Simulation summary

At the DFT-r2SCAN level, ZnBe3Se4 [I-42m, No. 121] shows a cell volume per atom of 18.5 Å³ per atom.

At the DFT-PBEsol level, the (11-20) surface of ScHf2NbCo8 [R3m] (no spin) shows a surface energy σ of 2.74 J/m^2.

According to DFT-HSE06, cubic NaClO3 has a computed smallest direct band-gap energy Eg,dir of 7.52 eV.

According to DFT-HSE06, CuCdAlTe3 [Cm] has a computed smallest direct band-gap energy Eg,dir of 1.46 eV.

At the r2SCAN+DMFT at 600 K with U = 2 eV, J = 0.5 eV and a fixed double counting, paramagnetic, with an assumed rate for phonons level, MnPt7 [Fm-3m, No. 225] (u: 2.0, j: 0.5, double counting: fixed, bands: r2scan, kelvin: 600) (remark: with mostly assumed scattering) shows a ρ (paramagnetic, DMFT, T = 600 K) of 21 uOhm cm and a paramagnetic DMFT Seebeck coefficient at 600 K of 11 μV K⁻¹.

At the isotropic Eliashberg theory in r2SCAN level, CaRhBe [P4/nmm] shows a superconducting critical temperature Tc from the isotropic Eliashberg equations of 0.0 K.

At the HSE06 with independent particles level, rutile TiO2 (wavelength: 589) shows an absorption coefficient α at λ = 589 nm from the HSE06 band structure of 0 per μm, a HSE06 high-frequency dielectric constant in the independent-particle approximation of 5.47 and a constringence from HSE06 hybrid-functional bands of 17.8. In experiments on it, the electronic permittivity is 7 (rutile).

According to Boltzmann equation in r2SCAN, Ca3Al2N4 [C2/c, No. 15] has a relative coherence contribution to the lattice thermal conductivity at room temperature (BTE, r2SCAN) of 9.89 %, a ratio of largest to smallest principal lattice thermal conductivity at room temperature from the phonon Boltzmann equation at the r²SCAN level of 1.29, a lowest principal lattice thermal conductivity at room temperature from the phonon Boltzmann equation with r2SCAN force constants of 5.20 W m⁻¹ K⁻¹, a r2SCAN BTE mode-averaged phonon linewidth normalized by frequency at room temperature of 1.77 %, an isotropic average of the lattice thermal conductivity tensor at room temperature (Boltzmann transport, r2SCAN meta-GGA) of 5.80 W m⁻¹ K⁻¹ and a mean phonon thermal conductivity κph at room temperature and 20 nm grain size calculated with the r2SCAN functional of 2.79 W m⁻¹ K⁻¹.